First-principles data

formula	symmetry	theory	remark	result
LaBi3Ni4O12	P1	r2SCANh	-	largest local moment 1.56 μ_B; magnetic polarization J 0.21 T; energy change from FM to the most stable non-FM ordering 3 meV per magnetic atom
Fe7Ge	R-3m	r2SCAN meta-GGA	-	largest local moment 2.80 μ_B; magnetic polarization J 2.20 T; absolute DOS spin polarization at EF 17 %; energy change from FM to the most stable non-FM ordering 50 meV per magnetic atom
CeAlSi2	P-3m1	r2SCAN meta-GGA	the magnetic order is undecided	largest local moment 0.90 μ_B; magnetic polarization J 0.14 T; absolute DOS spin polarization at EF 25 %; energy change from FM to the most stable non-FM ordering 0.0 meV per magnetic atom
HfMn2	P63/mmc	r2SCAN meta-GGA	-	largest local moment 3.19 μ_B; magnetic polarization J 0.00 T; absolute DOS spin polarization at EF 0.00 %; energy change from FM to the most stable non-FM ordering -199 meV per magnetic atom
Fe3CoGa	Cm	r2SCAN meta-GGA	-	largest local moment 2.92 μ_B; magnetic polarization J 1.86 T; absolute DOS spin polarization at EF 26 %; energy change from FM to the most stable non-FM ordering 57 meV per magnetic atom
Ruddlesden–Popper Sr3V2O7	I4/mmm	HSE06 hybrid DFT	-	largest local moment 0.75 μ_B; magnetic polarization J 0.00 T; energy change from FM to the most stable non-FM ordering -53 meV per magnetic atom
oP10-iron tetraboride	-	r2SCAN meta-GGA	the magnetic order is undecided	largest local moment 0.13 μ_B; magnetic polarization J 0.06 T; absolute DOS spin polarization at EF 58 %; energy change from FM to the most stable non-FM ordering 2 meV per magnetic atom
Bi2NiO6	P-31m	r2SCAN+U	-	largest local moment 1.74 μ_B; magnetic polarization J 0.00 T; energy change from FM to the most stable non-FM ordering -7 meV per magnetic atom
A15 trivanadium silicide	Pm-3n	r2SCAN meta-GGA	the magnetic order is undecided	largest local moment 0.18 μ_B; magnetic polarization J 0.17 T; absolute DOS spin polarization at EF 32 %; energy change from FM to the most stable non-FM ordering 4 meV per magnetic atom
Ti3Zn	Pm-3m	r2SCAN meta-GGA	-	largest local moment 0.61 μ_B; magnetic polarization J 0.00 T; absolute DOS spin polarization at EF 0.00 %; energy change from FM to the most stable non-FM ordering -14 meV per magnetic atom
Ba13Nb14O42	P-1	HSE06 hybrid DFT	-	largest local moment 0.17 μ_B; magnetic polarization J 0.05 T
monoclinic vanadium dioxide	P21/c	r2SCAN+U	-	largest local moment 0.82 μ_B; magnetic polarization J 0.39 T; energy change from FM to the most stable non-FM ordering 17 meV per magnetic atom